DFT results

With vdW-DF-cx, we obtain for spinel LiZnNbO4 (+0.8% uniaxial strain along [001]) a hole effective mass m_h* harmonically averaged over directions of 2.646 mₑ.
With PET-MAD-S 1.6 (machine-learned potential), we obtain for SrCdSn2 [Amm2, orthorhombic] (remark: without LO-TO splitting) an ω_max(Γ) of 171 cm-1.
With MACE-MPA-0 (machine-learned potential), we obtain for Fe2Co2PdNi3 [Pmm2, orthorhombic] (+1% biaxial strain in the (001) plane) a strain energy per atom of 1.732 meV/atom and a half-trace of the in-plane stress tensor (compression negative) of 2.251 GPa.
Calculations on LiAg3Cl4 [C2/m, monoclinic] (+1.5% biaxial strain in the (001) plane) with PBEsol yield a calculated direct band gap of 1.198 eV.
With GLLB-SC, we obtain for GaAlBN3 [P3m1, trigonal] (at 3 GPa) a hole effective mass m_h* harmonically averaged over directions of 0.806 mₑ.
Calculations on Sn3Si5 [Cmm2, orthorhombic] (+2% uniaxial strain along [100]) with HSE06 yield a calculated bandgap of 0.41 eV.
Calculations on InBiF4 [Cmmm, orthorhombic] with RPBE yield a m_e* of 0.72 mₑ.
Calculations on ZrTiC2 [P-6m2, hexagonal] with PET-OMAD-S (machine-learned potential) (remark: without LO-TO splitting) yield an ω_max(Γ) of 628 cm-1.